Calculated properties

HSE06@PBE predicts that zircon-type hafnium orthosilicate has a calculated band gap of 7.28 eV. In the lab, HfSiO4 (amorphous) shows a band gap of 6.0 eV. DFT (PBE) predicts that a thin film exposing the (100) face of Ta4NbC5 (approximately 9 Å thick, {211} in cubic notation, with titanium replacing the outermost tantalum) has a net moment of 0.05 μB per atom. DFT (PBEsol) gives the (100) surface plane of D022-TiGa3 (I4/mmm) (7.6 Å thin film) (remark: doubtful: it includes the strain energy of another functional's geometry) a surface energy of 1.71 J/m². DFT (PBEsol) gives the (100) surface plane of NaPd3 (I4/mmm) (5.9 Å thin film) a mean distance to the nearest neighbour of 2.684 Å, a distance between the film's outermost nuclei of 5.033 Å and a shortest distance between two atoms of 2.574 Å.